Computed values

1. O-site C with added H close to the a-HfO2/a-InGa3Zn2O8 interface, 6.8 Å into the amorphous InGa3Zn2O8 from interface 2: HISS (remark: one site in one model; one charge is only metastable; the glass itself may hold the carrier; includes a wider rearrangement of the stack; an unsure charge correction; the same calculation in HSE06 missed its lab check) ε(+3/+2) − E_VBM, a-InGa3Zn2O8 4.60 eV
2. O-site C with added H close to the a-Al2O3/a-InGa3Zn2O8 interface, 1.8 Å into the amorphous InGa3Zn2O8 from interface 1: HSE06 (remark: one site in one model; one charge is only metastable; the passivant doesn't stay bonded at the defect; includes a wider rearrangement of the stack; an unsure charge correction; its depth differs with its charge; this method missed its lab check) ε(+5/+4) − E_VBM, a-InGa3Zn2O8 4.11 eV, ε(+3/+2) − E_VBM, a-InGa3Zn2O8 4.06 eV